Computed values

At the PBEsol on rescaled r2SCAN geometries level, an extra He atom in amorphous W2N (in one cell, at the most stable site, with nearby atoms N 2.17, N 2.31, N 2.31, N 2.42, W 2.69, W 2.87, W 2.93, W 2.96, W 3.02, W 3.05, W 3.06, W 3.11 Å away, without zero-point energy) (remark: not checked against measurements; a learned potential made the glass) shows a solution energy at the most stable site per atom, from He gas of 0.81 eV. At the PBEsol on rescaled r2SCAN geometries level, an additional H atom in a-Ti$_{42}$C$_{17}$N$_{41}$ (single supercell, most stable site, C/C/Ti neighbours at 1.10/2.15/2.34 Å, ZPE-uncorrected) (remark: not checked against measurements; a learned potential made the glass) shows a solution energy E$_{s}$ per dissolved atom at the energetically preferred site, from H$_{2}$ gas of -0.76 eV. According to r²SCAN, an additional F atom in a-Hf$_{41}$Si$_{11}$N$_{48}$ (single supercell, most stable site, Hf/Hf/N neighbours at 2.07/2.18/2.77 Å, ZPE-uncorrected) (remark: not checked against measurements; a most stable site has a host atom moved to another place, and a lower one may have been missed; a learned potential made the glass) has a solution energy E$_{s}$ per dissolved atom at the energetically preferred site, from F$_{2}$ gas of -5.23 eV. At the RPBE on rescaled r2SCAN geometries level, an additional Cl atom in a-TiSi (averaged over cells, excluding ZPE) (remark: not checked against measurements; a site's energy may be too low, if the glass itself settled; a most stable site has a host atom moved to another place, and a lower one may have been missed; a learned potential made the glass) shows a solution energy E$_{s}$ per dissolved atom at the energetically preferred site, from Cl$_{2}$ gas of 0.04 eV.